Simulation summary

crystal  space group  functional  magnetic moment [Bohr magnetons per atom]
MnS  I-4m2  HSE06 hybrid DFT  0.00